Crystal & Case & Method & Remark & Result \\
\hline
surface reaction CH$_{3}$CHCHC_ads → CH$_{2}$CHCHC_ads + H_ads on NiSi(010) terminated by both Ni and Si atoms (axis convention b < a < c) & - & rev-vdW-DF2 & this method missed its lab check & E$_{TS}$ − E$_{IS}$, with the adsorbed reactant as initial state 1.07 eV \\
diffusion of the pair of substitutional Pd and a vacancy on Ni sites along the Σ5 (310)[001] symmetric tilt grain boundary in CsCl-type NiAl & - & r2SCAN & not checked against measurements & defect formation energy at the boundary minus that of the same defect in bulk NiAl -0.76 eV \\
c-indium oxide & W-Zn pair (W$_{\mathrm{In}}$–Zn$_{\mathrm{In}}$), in its lowest form at each charge & DD-r2SCAN & not checked against measurements & relaxation volume at charge +2, Fermi level at the top of the valence band -4.0 Å^3; ΔV$_{rel}$ (q = +2, E$_{F}$ = E$_{C}$) 7.4 Å^3; biaxial strain coefficient of the defect formation energy ((001) plane, tensile positive), lowest value over all orientations, charge state +2, Fermi energy at the valence-band edge 11 meV/%; largest (most positive) strain derivative of the formation energy among defect orientations, (001) biaxial tension, charge state +2, Fermi level at the valence band maximum 72 meV/%; strain sensitivity of the defect formation energy under [110] uniaxial tensile stress, signed minimum over orientations (q = +2, Fermi level at VBM) -11 meV/%; formation energy change per unit tensile strain under [110] uniaxial stress, highest value over orientations, q = +2, E$_{F}$ at the valence band maximum 33 meV/% \\
elementary step Si$_{2}$H$_{6}$(ad) → SiH$_{3}$SiH$_{2}$(ad) + H(ad) on acac-modified Rh(211) (ligand density 1.7 nm⁻²) & 1.78 nm² cell, acac: acetylacetonate & harmonic transition-state theory on rev-vdW-DF2 & this method missed its lab check on clean surfaces' barriers; only an estimate, as no saddle converged & log10 of the reverse rate coefficient in s⁻¹ per surface site at 300 °C, for unit coverages of the reacting species -20.7; log₁₀ of the reaction probability per gas-surface collision at 300 °C, without blocking by the layer -16.5 \\
diffusion of the interstitial N along the (211) twin boundary in C11b WSi2 & - & r2SCAN & not checked against measurements & E$_{m}$ along [1$\bar{2}$0] 1.21 eV; E$_{m}$ along [21$\bar{5}$] 1.21 eV; minimum migration barrier over directions, relative to the bulk value 0.32 eV; migration barrier in the easiest direction minus the bulk's, plus the segregation energy -1.92 eV \\
polar orthorhombic HfO$_{2}$ (space group Pca2_1) with 3.12% of the cations replaced by Si and 3.12% by Ce & stress-free, one quasi-random Hf30SiCeO64 cell, single domain, axis 1 the long one and 3 along the polarization as counted from fluorite & r2SCAN+rVV10 & not checked against measurements & thin-film piezoelectric coefficient d33,f along c, substrate-clamped -3.94 pm/V \\
a-SiC:H (42 at.% H, Si$_{40}$C$_{44}$H$_{60}$) & reaction Si-C + HCl → Si-Cl + H-C of one molecule with one Si-C bond, at one 1.95 Å bond picked as typical, with the attacked Si bonded to 1 H and 3 C, and the leaving C to 4 Si at angles of 108°, 109° and 110° to the bond, with the molecule beside it, before it reacts & r2SCAN+rVV10 & the glass is a bond-switching model & Bader charge on the attacked Si atom 2.70 e; leaving C Bader charge -2.62 e; q$_{Bader}$(Cl of the molecule) -0.36 e; Bader charge of the transferred hydrogen 0.31 e \\
amorphous Ga-Zn oxide (Ga:Zn = 5:1) & O atom (bonded to 3 Ga; 2.80 Å from the defect) at an O vacancy holding two H (charge +2; as one H on metal and a hydroxyl; the missing O was bonded to 3 Ga; nearest metals Ga at 1.8 Å, Ga at 1.8 Å, Ga at 2.5 Å, Ga at 3.3 Å and Ga at 3.4 Å) & LAK on r2SCAN geometries & such values missed their lab check; a learned potential made the glass & oxygen-17 quadrupolar coupling C_Q 5.66 MHz \\
hexagonal boron nitride & N-N pair (N$_{\mathrm{B}}$–N$_{\mathrm{B}}$), at the measured lattice, charge -1, spin 1/2, about C1 symmetry, nucleus: N with 3 N at 1.40 to 1.46 Å, part of the defect, 2.74 Å from the atom with the most spin & PBEsol on HSE06 geometries & a lower, rearranged state exists & isotropic hyperfine parameter A$_{iso}$ of ¹⁴N 17.4 MHz; nitrogen-14 anisotropic hyperfine parameter (A∥ − a)/2 0.74 MHz; C$_{Q}$(¹⁴N) -7.36 MHz; integrated spin magnetization in the atom's Voronoi volume 0.020 electrons \\
indium gallium oxide (amorphous, 1 In per 2 Ga) & Ga atom (bonded to 4 O; 2.76 Å from the defect) at interstitial H (charge -1; as a hydroxyl; nearest metals Ga at 2.4 Å, Ga at 2.5 Å, Ga at 2.8 Å, In at 2.9 Å and In at 3.2 Å) & r2SCAN & such values missed their lab check; a learned potential made the glass; metals trap two of the electrons, and in HSE06 such forms are almost never as stable as charge +1; includes a lasting rearrangement of the glass & gallium-71 quadrupolar coupling C_Q 19.4 MHz; quadrupolar asymmetry parameter η$_{Q}$ 0.49 \\
Al$_{2}$O$_{3}$(0001) (α phase, hydroxylated, terminal OH: 5.1 nm⁻², bridging OH: 5.1 nm⁻²) & C atom (bonded to O and 2 C; one of 2 alike) of intact adsorbed acetylacetone (enol), coverage 0.73 per nm² & r2SCAN ΔSCF on r2SCAN+rVV10 geometries & not checked against measurements; a bond of the surface opens & initial-state part of the C 1s shift (relative to C bonded to O and 2 C in gaseous Hacac, C-O 1.25 Å, C-C 1.43 to 1.50 Å) 1.99 eV \\
indium zinc oxide (amorphous, 1 In per 2 Zn) & Zn atom (neighbours O at 2.00, 2.02 and 2.06 Å; H at 1.61 Å; nearest metal Zn at 3.07 Å; 1.61 Å from the defect) at an O vacancy with one H 2.4 Å away (charge -1; as H on metal; the missing O was bonded to 2 In and 2 Zn; the metals nearest to the vacant site are In at 1.8 Å, Zn at 2.2 Å, In at 2.4 Å, Zn at 2.4 Å and Zn at 3.5 Å) & LAK ΔSCF on r2SCAN geometries & not checked against measurements; a learned potential made the glass; it may ionize in a larger cell; metals trap two of the electrons, and in HSE06 such forms are almost never as stable as charge +1; without the cell's charged background, about 0.2 eV higher per unit of positive charge & Zn 2p core-level shift (CLS) from the mean Zn binding energy in the pristine film 0.04 eV \\